Simulation summary

Q: What does ωB97M-V/SMD//B3LYP-D4 with no outer waters give for the monocation [Ru(HO2)3(H2O)3]⁺ in water solution (distorted octahedral, singlet, ligand bound by 3 O, protonated at O ×3; ligand, in any protonation state: peroxide) (remark: a structure keeps a stray imaginary mode)?
A: The minimum Wiberg bond index between Ru and the ligand's O atoms is 0.76, the largest Ru–O(ligand) Wiberg bond index is 0.87, the lowest Wiberg index between ruthenium and an aqua ligand is 0.21 and the maximum ruthenium–water bond order (Wiberg) is 0.32.